InAl$_{2}$P$_{3}$(11$\bar{2}$0) slab [P3m1], 6.0-Å-thick slab by HSEsol => ionization potential 6.05 eV
TiCrC2 [R-3m], Mo substituting for Cr, 1 in 7 by DFT-PBEsol => substitution energy -0.19 eV
Na$_{2}$Se, (110) thin film, film thickness ~10 Å by DFT-r2SCAN => ionization potential 4.79 eV
Si$_{2}$GeO$_{6}$ [C2], neutral F$_\text{i}$ center, 36-atom supercell by DFT-PBE => largest shift of a host atom 0.569 Å
YAu$_{4}$Ag [F$\bar{4}$3m] by DFT (LDA) => density of states within about 0.4 eV of the Fermi level 0.471 states/eV per atom
Pt$_{5}$Au$_{3}$ [I4/mmm] by EAM (force field) => volume 16.6 Å³ per atom
WReO6 [P4/mmm], neutral Re-on-W antisite, 32-atom cell by DFT-PBE => density of states within about 0.4 eV of the Fermi level 0.202 states/eV per atom
LaHg$_{2}$ [P6/mmm], with -3% equibiaxial strain applied parallel to (0001) by DFT-PBE => density of states within about 0.4 eV of the Fermi level 0.830 states/eV per atom